When the (010) surface of SrScAgTe3 [P21/m] (8.5 Å film) is calculated with AM05 (remark: doubtful: it includes the strain energy of another functional's geometry), the surface energy is 0.51 J m-2.

We ran DFT (LDA) on the (11-20) Fe$_2$CoNi surface [R3m] (4.9 Å thick) (remark: doubtful: it includes the strain energy of another functional's geometry) and found that its surface energy is 3.30 J m-2.

We ran DFT (r2SCAN) on the (100) surface of SrZnAsF [P4/nmm] (4.1 Å film) and found that its surface energy is 0.69 J m-2.

When the (1 1 0) ZrCd surface [P4/nmm] (4.3 Å thick) is calculated with DFT (LDA) (remark: doubtful: it includes the strain energy of another functional's geometry), the surface energy is 1.45 J m-2.

We ran DFT (PBEsol) on the (11-20) surface of Hf2NbMoC4 [R3m] (6.4 Å film) and found that its surface energy is 3.32 J m-2.

When the (0 1 0) PtPd$_5$GeSi$_2$ surface [Amm2] (5.6 Å thick) is calculated with SevenNet-l3i5 (machine-learned potential), the surface energy is 1.29 J m-2.

We ran DFT (r2SCAN) on the (1 0 1) WPt$_3$Cu$_2$ surface [P4/mmm] (8.0 Å thick) and found that its surface energy is 2.16 J m-2.

We ran MS0 on the (11-20) surface of GaBP2 [P3m1] (3.5 Å film) (remark: doubtful: it includes the strain energy of another functional's geometry) and found that its surface energy is 0.41 J m-2.